DFT results

DFT (r2SCAN) gives Co2NiSi3P6 [C2] (+2.4% biaxial strain in the (010) plane, other dimensions held) an average distance from each atom to its closest neighbor of 2.216 Å, a shortest bond length from Ni to its first coordination sphere of 2.224 Å and a first-shell Ni bond distance (max.) of 2.225 Å.